Calculated properties

formula & system & theory & remark & result \\
\hline
unmodified copper (111) & ordered monolayer of the phosphonic acid C18H39O3P (R-PO(OH)2 → RPO3H* + ½ H2, R = octadecyl) & optB88-vdW on rev-vdW-DF2 geometries & this kind of calculation missed its lab check & packing density with the lowest energy per molecule among 3.64, 4.55 and 5.21 5.21 molecules/nm² \\
Mo(110): cyclo[C(CHCH)CHCHCHCH]* → cyclo[C(CHC)CHCHCHCH]* + H* & - & harmonic transition-state theory on RPBE//rev-vdW-DF2 & - & base-10 logarithm of the forward reaction rate constant in s⁻¹ at 200 °C 7.5; base-10 logarithm of the forward reaction rate constant in s⁻¹ at 300 °C 8.6; base-10 logarithm of the forward reaction rate constant in s⁻¹ at 400 °C 9.3; lg(k_rev/s⁻¹) at 300 °C, site-normalised, unit coverages 5.7 \\
the gas-phase reaction SiH2(NHtBu)2 + HF → SiHF(NHtBu)2 + H2 & - & ωB97M-V//PBE0-D3(BJ) & - & reaction enthalpy change, ΔH_rxn (298 K) -149.9 kJ/mol; ΔG (298 K, 1 bar) -143 kJ/mol; ΔG (500 K, 1 bar) -139 kJ/mol; ΔG (700 K, 1 bar) -135 kJ/mol \\
gas-phase reaction Nb(OEt)5 + H2O → Nb(OH)(OEt)4 + EtOH & - & ωB97M-V//PBE0-D3(BJ) & not checked against measurements; the saddle lies below the separated products; the reactants first form a complex; the barrier from the reactants' complex may be much higher & one-step activation enthalpy at 298 K relative to the separated reactants -18.9 kJ/mol; ΔG^‡ at 298 K, 1 bar for one step, referenced to isolated reactants 32 kJ/mol; ΔG^‡ at 500 K, 1 bar for one step, referenced to isolated reactants 66 kJ/mol; ΔG^‡ at 700 K, 1 bar for one step, referenced to isolated reactants 99 kJ/mol \\
gaseous Sb(NH2) & name: amidoantimony & PBE0-D3(BJ)//ωB97X-D3(BJ) & not checked against measurements & vertical photodetachment energy of the anion 0.95 eV \\
Si(100)-(2×1) surface with every surface dimer terminated by one H per atom & etch step H2O2(g) → H2O (near the surface, with no covalent bond to it) + O (on the site's own Ge and its neighbour Si), with the surface's Ge-Si (the named bond) parted (the first reaction of H2O2 near the Ge-Si dimer bond of (*Si)2(*SiH)GeH; Ge in place of the reacting Si atom), 1.18 nm² cell & ωB97M-V//r2SCAN+rVV10 with a CCSD(T) cluster correction & not checked against measurements & ΔE_ads before reaction (negative if bound) -0.23 eV; energy of the product relative to the separated reactants -4.77 eV \\
fcc Rh symmetric tilt Σ5 (310)/[001] GB with Ni solute & one solute atom per 0.91 nm² & PBEsol & the same calculation in r2SCAN missed its lab check & E_seg at the most favorable segregation site, relative to a substitutional site in bulk Rh (negative if bound) -0.22 eV \\
Langmuir–Hinshelwood step Al(CH₃CH(CH₂)CH₃)* + H* → Al* + CH₃CH(CH₃)CH₃* on RhAl(110) (Al/Rh termination) & - & harmonic transition-state theory on rev-vdW-DF2 & this method missed its lab check on barriers & log10 k_fwd (s⁻¹ per site, unit coverages) at 200 °C -5.2; log10 k_fwd (s⁻¹ per site, unit coverages) at 300 °C -2.0; log10 k_fwd (s⁻¹ per site, unit coverages) at 400 °C 0.2; lg(k_rev/s⁻¹) at 300 °C, site-normalised, unit coverages 2.4 \\
the gas-phase reaction SnMe3(SiH3) → SnMe2(SiH3) + Me & - & a collision-limit estimate on r2SCAN-D4//PBE0-D3(BJ) & not checked against measurements & maximum possible log10 k∞ at 200 °C, k∞ in s⁻¹ -9.7; maximum possible log10 k∞ at 300 °C, k∞ in s⁻¹ -4.8; maximum possible log10 k∞ at 400 °C, k∞ in s⁻¹ -1.3 \\
a free-standing (111) film of 5 cation layers cut from polar orthorhombic (Pca21) Hf0.5Zr0.5O2 & polar axis c, Hf and Zr in alternate planes, with 1 × (O added as a peroxide) on each face per 45 Å² cell & r2SCAN+rVV10 & not checked against measurements; the k-mesh can miss a band edge & ionization energy I at the face with positive polarization charge 5.06 eV; ionisation energy at the polarisation's negative face 6.95 eV; EA (positive polar face) 3.05 eV; χ (P⁻ surface) 4.94 eV; calculated bandgap (counting any surface states) 2.0 eV \\
GaMe3 adsorbed on TiN(111), with a full layer of O in the places of the next N & coverage 1.08 per nm², intact & r2SCAN+rVV10 & an idealized termination; at best metastable, as a reacted form is lower in r2SCAN+rVV10 & distortion energy of the surface on adsorption 0.02 eV; deformation energy of the adsorbate 0.06 eV; interaction energy of the strained adsorbate and surface in the distortion/interaction analysis -0.66 eV; nonlocal correlation contribution to the adsorption energy (dispersion) -0.40 eV \\
aqueous conversion of [RuOF5]⁻ (octahedral, singlet) to [RuOF5]⁻ (octahedral, triplet) & - & PBE0-D3(BJ)/SMD//B3LYP-D4 with no outer waters & not checked against measurements; a closed shell was kept, though an open one is lower & ΔG° at 25 °C -8.1 kJ/mol \\